At the HISS level, V_O with 2 added H near the a-Al2O3/a-InGaZnO4 interface (within non-crystalline Al2O3, 5.1 Å from interface no. 1) (remark: one site in one model; a nearby site is lower; a lower state of another sort isn't counted; a lower structure may be missing; not checked against measurements) shows a −ΔE for the capture of 2 free H atoms, with q = +2 before and after capture of 5.64 eV and an Eb relative to 2 free H atoms (positive if bound), EF at the CBM of a-InGaZnO4 of 5.64 eV.
According to DFT-HSE06, an O vacancy with added 2 H near the interface of amorphous Al2O3 on amorphous InGaZn4O7 (0.7 Å into the amorphous Al2O3 from interface 1) (remark: one site in one model; includes a wider rearrangement of the stack; a lower structure may be missing; the passivant doesn't stay bonded at the defect; not checked against measurements) has a binding energy of 2 H relative to free atoms (positive = bound), with the Fermi level at the valence band maximum of amorphous InGaZn4O7 of 10.32 eV, a −ΔE for the capture of 2 free H atoms, EF at midgap of a-InGaZn4O7 of 7.85 eV and an Eb relative to 2 free H atoms (positive if bound), EF at the CBM of a-InGaZn4O7 of 5.38 eV.
According to DFT-HSE06, a vacant O site with 2 additional H near the a-SiO2/a-InGaZnO4 interface (model #2) (within non-crystalline InGaZnO4, 2.3 Å from interface no. 1) (remark: one site in one model; not checked against measurements) has a −ΔE for the capture of 2 free H atoms, with q = +1 before and after capture of 5.19 eV.
At the HISS level, V_O with 2 added H near the a-HfO2/a-InGa3Zn2O8 interface (within non-crystalline InGa3Zn2O8, 2.5 Å from interface no. 1) (remark: one site in one model; includes a wider rearrangement of the stack; not checked against measurements) shows an Eb relative to 2 free H atoms (positive if bound), EF at the CBM of a-InGa3Zn2O8 of 5.19 eV.
According to DFT-r2SCAN, a Si vacancy with added 2 H near the interface of SiO2 on Si(001) (model 3) (located in Si, interface 1 at a distance of 3.4 Å) (remark: one site in one model; includes a wider rearrangement of the stack; not checked against measurements) has a −ΔE for the capture of 2 free H atoms, with q = -1 before and after capture of 5.90 eV, a −ΔE for the capture of 2 free H atoms, with q = -2 before and after capture of 5.90 eV and a binding energy (positive if bound) relative to 2 free H atoms (Fermi level at the CBM of Si) of 5.90 eV.
At the HISS level, V_O with 2 added H near the a-HfO2/a-InGaZn4O7 interface (within non-crystalline InGaZn4O7, 0.9 Å from interface no. 2) (remark: one site in one model; a nearby site is lower; a lower state of another sort isn't counted; not checked against measurements) shows a −ΔE for the capture of 2 free H atoms, with q = +1 before and after capture of 4.94 eV.